Computed values

GaLiSeS (space group #24)
functional: AM05
remark: doubtful: it includes the strain energy of another functional's geometry
excess enthalpy over a mechanical mixture of I4̄2d LiGaS₂ and I4̄2d LiGaSe₂: 4.468 meV/atom